Simulation summary

Te-I(10-10) slab
functional: r2SCAN+rVV10
ionization potential: 4.94 eV
experiment: Te (P3121): ionisation energy = 4.9 eV (sum of gap and electron affinity)